Q: What does DFT-r2SCAN give for the (100) surface of TaAu5 (space group C2/m) (17.9 Å film)?
A: The surface energy is 1.0 J/m2.

Task: estimate the DFT-HSE06 result for the (110) GePdY2 surface (space group P2_1/m) (10.0-Å-thick slab) (remark: doubtful: it includes the strain energy of another functional's geometry).
Answer: surface energy 1.6 J/m2

Q: What does optPBE-vdW give for the (11-20) Al2GaNi4Y surface (space group R-3m) (4.0-Å-thick slab) (remark: doubtful: it includes the strain energy of another functional's geometry)?
A: The surface energy is 1.6 J/m2.

Task: estimate the DFT-PBEsol result for the (110) Cu2Hf surface (space group I4/mmm) (4.6-Å-thick slab).
Answer: surface energy 1.7 J/m2

Task: estimate the DFT-PBEsol result for the (001) Al4BaPt4 surface (space group I4/m) (9.2-Å-thick slab).
Answer: surface energy 1.2 J/m2

Q: What does r2SCAN+D3(BJ)-ATM give for the (11-20) ordered Mg0.2Cd0.4Zn0.4Se surface (space group R3m) (4.1-Å-thick slab)?
A: The surface energy is 0.4 J/m2.

Task: estimate the PET-OMat-S (machine-learned potential) result for the (10-10) surface of Sc2Fe3Al (space group P63/mmc) (8.6 Å film).
Answer: surface energy 1.8 J/m2

Task: estimate the DFT-r2SCAN result for the (11-20) surface of Sc2AsS (space group R-3m) (13.1 Å film).
Answer: surface energy 1.3 J/m2

Task: estimate the DFT-HSE06 result for the (11-20) surface of Cd4ZnSTe4 (space group R3m) (4.4 Å film).
Answer: surface energy 0.2 J/m2

Task: estimate the HISS+SOC result for the (010) BiInSn3 surface (space group P2_1/m) (8.0-Å-thick slab) (remark: doubtful: it includes the strain energy of another functional's geometry).
Answer: surface energy 0.3 J/m2

Task: estimate the DFT-HSE06 result for the (100) Co2Ge2Y surface (space group I4/mmm) (7.8-Å-thick slab) (remark: doubtful: it includes the strain energy of another functional's geometry).
Answer: surface energy 2.1 J/m2

Q: What does DFT-HSE06 give for the (110) Mg4Sr surface (space group I4/m) (5.1-Å-thick slab) (remark: doubtful: it includes the strain energy of another functional's geometry)?
A: The surface energy is 0.6 J/m2.

Q: What does r2SCAN+SOC give for the (110) Nb2RuTe4 surface (space group C2/m) (10.6-Å-thick slab) (remark: doubtful: it includes the strain energy of another functional's geometry)?
A: The surface energy is 0.7 J/m2.

Task: estimate the DFT-r2SCAN result for the (110) Fe2NbTi3 surface (space group P4/mmm) (6.2-Å-thick slab).
Answer: surface energy 2.5 J/m2

Task: estimate the PET-OMat-S (machine-learned potential) result for the (10-10) FePTi surface (space group P-62m) (15.3-Å-thick slab).
Answer: surface energy 2.3 J/m2

Q: What does MACE-MPA-0 (machine-learned potential) give for the (101) La4Sn3Y surface (space group I4/mcm) (13.9-Å-thick slab)?
A: The surface energy is 0.8 J/m2.